DFT results

Within r2SCAN+U+rVV10, CaNiSi<sub>2</sub>O<sub>6</sub> [C2/c] is found to have a magnetic moment of 0.0 μB/atom. La<sub>2</sub>N<sub>2</sub>S [C2/c] was studied in HSE, where its theoretical band gap equals 1.2 eV. Within r²SCAN, a (0001) slab of TlLuS<sub>2</sub> [R-3m] is found to have a surface energy of 0.2 J/m2. Within r2SCAN+rVV10, LiLaSb [P4/nmm] is found to have a bulk modulus of 48 GPa. triclinic CaGe<sub>2</sub>O<sub>5</sub> was studied in DD-r2SCANH with spin-orbit coupling, where its excess of the least direct gap over the band gap by DD-r2SCANH equals 0.03 eV. Within r²SCAN, a (110) slab of LaCoNi<sub>4</sub> [Cmmm] is found to have an adsorption energy of whole H2S in r2SCAN of -1.02 eV. NiAsO3 [P1] was studied in r2SCAN+U, where its formation energy equals -1.3 eV/atom. Within HSE06 with spin-orbit coupling where it matters, over all directions, Mg<sub>3</sub>MoN<sub>4</sub> [Pmn2<sub>1</sub>] is found to have an electron effective mass of 3.34 m_e. A (110) slab of kagome-staircase nickel orthovanadate was studied in r2SCAN+U, where its ionization potential equals 7.5 eV. Interstitial Cd in Sc2Se2S [C2/m] was studied in a hydrogen-like model (on r2SCAN's band mass) (remark: a hydrogen-like estimate), where its defect's donor level, below the conduction-band bottom equals 0.01 eV and its defect's deepest level, from the nearer band edge equals 0.05 eV. ZrSn<sub>2</sub> [P6<sub>2</sub>22] was studied in r²SCAN, where its magnetic moment equals 0.0 μB/atom. Within r²SCAN, the (120) surface of NaInS2 [Pna21] is found to have a surface energy of 0.5 J/m2. Within r2SCAN+rVV10, V5Te8 [C2/m] is found to have a theoretical band gap of 0.0 eV. The (001) surface of SrSc2O4 [Pnma] was studied in GGA-PBEsol, where its ionization potential equals 5.3 eV. Within r2SCAN, against HSE06's band edges, As at the Mo position in Cu<sub>2</sub>MoO<sub>4</sub> [Fddd] is found to have a defect's acceptor level, above the valence-band top of 0.58 eV, a defect's deepest level, from the nearer band edge of 0.58 eV, a peak of the defect's emission of 1.66 eV and a defect's classical barrier to capture of 2.30 eV. Within r2SCAN+rVV10, the (001) surface of DySe2 [P4/nmm] is found to have a work function of 5.2 eV. Within HSE06 with spin-orbit coupling where it matters, at 300 K, chalcopyrite CuBSe<sub>2</sub> is found to have a density-of-states mass of the holes in HSE06 of 0.52 mₑ. Within r2SCAN+rVV10, AgHg<sub>7</sub>Cd<sub>16</sub>Se<sub>16</sub>S<sub>8</sub> [P1] is found to have a magnetic moment of 0.0 μB/atom. FeB-type LaCu was studied in r2SCAN+rVV10, where its volume equals 24 Å³/atom. DyS (dysprosium monosulfide) [Fm-3m] was studied in r²SCAN (remark: 4f moments left out), where its magnetic moment equals 0.0 μB/atom. LiGdCu2Sb2 [P3m1] was studied in r²SCAN, where its shear modulus equals 45 GPa and its Young's modulus equals 112 GPa. YZrGa3 [Cmcm] was studied in r²SCAN, where its bulk modulus equals 91 GPa. Within r2SCAN+rVV10, Bi<sub>6</sub>MoO<sub>12</sub> [R-3] is found to have a depth of the self-trapped hole's level of 0.98 eV and a hole self-trapping energy of 0.24 eV. Within r²SCAN, LiPa<sub>3</sub>O<sub>8</sub> [Pm-3m] (elements: metals) is found to have an energy of the cheapest swap of two unlike atoms of 1.14 eV.